Computed values

| crystal | symmetry | system | functional | remark | result |
|---|---|---|---|---|---|
| TaNb2 | Fmmm | -0.8% biaxial strain in the (001) plane | PBE | - | N(E) within ~0.2 eV of E$_{F}$ 1.452 states/eV per atom; mean Fermi velocity ⟨v$_{F}$⟩ 4.626 10⁵ m/s; strain energy 1.548 meV atom⁻¹; average in-plane normal stress (+ tensile, − compressive) -1.675 GPa |
| Ba$_{2}$FeNbO$_{6}$ | P4/mmm | -0.8% biaxial strain in the (110) plane | PBEsol | - | N(E) within ~0.2 eV of E$_{F}$ 0.260 states/eV per atom; degree of spin polarisation around E$_{F}$ -40.35 %; highest spin magnetic moment among all atomic sites 3.245 μ_B; strain energy 1.553 meV atom⁻¹; average in-plane normal stress (+ tensile, − compressive) -2.146 GPa |
| Sr2NbSnO6 | I4/m | - | r2SCAN | - | N(E) within ~0.2 eV of E$_{F}$ 0.209 states/eV per atom |
| CuZr | Cm | - | PBE | - | N(E) within ~0.2 eV of E$_{F}$ 1.025 states/eV per atom; relative energy E$_{rel}$ vs. the CsCl-type polymorph -13.83 meV atom⁻¹ |
| PbZrSe3 | P63/mmc | on the lattice of BaZrSe3 | PBEsol | doubtful | N(E) within ~0.2 eV of E$_{F}$ 0.262 states/eV per atom |
| fluorite-type PtAl$_{2}$ | - | -2% biaxial strain in the (001) plane | PBEsol | - | N(E) within ~0.2 eV of E$_{F}$ 0.394 states/eV per atom; mean Fermi velocity ⟨v$_{F}$⟩ 9.730 10⁵ m/s; strain energy 7.062 meV atom⁻¹; average in-plane normal stress (+ tensile, − compressive) -3.107 GPa |
| CoSe | P6$_{3}$/mmc | -3.6% uniaxial strain along [0001], other dimensions held | PBE | - | N(E) within ~0.2 eV of E$_{F}$ 0.843 states/eV per atom |
| OsO$_{2}$ | P4$_{2}$/mnm | - | PBEsol | - | N(E) within ~0.2 eV of E$_{F}$ 0.483 states/eV per atom; Drude plasma energy ħω_p averaged over directions 3.411 eV; bare in-plane plasma frequency ω$_{p}$,ab 3.436 eV; Drude plasma frequency for light polarized along c 3.362 eV; direction-averaged ρλ 15.38 10⁻¹⁶ Ω m²; bulk resistivity × MFP, basal plane 15.19 10⁻¹⁶ Ω m² |
| DyFePd4 | P-6m2 | on the lattice of DyFeNi4 | LAK | doubtful | N(E) within ~0.2 eV of E$_{F}$ 0.687 states/eV per atom |
| MnFePtPd | Cmmm | - | WC | - | N(E) within ~0.2 eV of E$_{F}$ 0.989 states/eV per atom; degree of spin polarisation around E$_{F}$ -38.48 %; highest spin magnetic moment among all atomic sites 3.482 μ_B |
| PtPdSi$_{2}$ | Pmc2$_{1}$ | +1.5% uniaxial strain along [010], other dimensions held | PBE | - | N(E) within ~0.2 eV of E$_{F}$ 0.258 states/eV per atom; strain energy 2.596 meV atom⁻¹; longitudinal stress in uniaxial tension (+) or compression (−) 3.678 GPa |
| ZrPtAs$_{2}$Cl$_{2}$ | P2/m | at 6 GPa | PBE+D3(BJ) | - | N(E) within ~0.2 eV of E$_{F}$ 0.328 states/eV per atom |
| Ge$_{2}$Ga$_{2}$Te$_{5}$ | P$\bar{3}$m1 | +3% biaxial strain in the (0001) plane, other dimensions held | r2SCAN+rVV10 | - | N(E) within ~0.2 eV of E$_{F}$ 0.335 states/eV per atom; average in-plane normal stress (+ tensile, − compressive) 3.019 GPa |
| KMg$_{7}$ | P$\bar{6}$m2 | - | LDA | - | N(E) within ~0.2 eV of E$_{F}$ 0.474 states/eV per atom |
| MgHg$_{2}$Se$_{3}$ | Immm | on the lattice of MgCd2Se3 | PBEsol | - | N(E) within ~0.2 eV of E$_{F}$ 0.345 states/eV per atom |
| HgMnTe2 | P-3m1 | - | LDA | doubtful: it relaxed to a cell whose proportions differ from the given one's by over 8% | N(E) within ~0.2 eV of E$_{F}$ 0.485 states/eV per atom; mean Fermi velocity ⟨v$_{F}$⟩ 4.482 10⁵ m/s; degree of spin polarisation around E$_{F}$ 16.16 %; highest spin magnetic moment among all atomic sites 3.472 μ_B |